When Ba2Sr2Se3Te (I4/mmm) (at 6 GPa) is calculated with r²SCAN, the conduction-band effective mass is 0.36 mₑ.

When tetragonal Al2GeS (I-42d, No. 122) (at 6 GPa) is calculated with PBEsol, the conduction-band effective mass is 0.27 mₑ.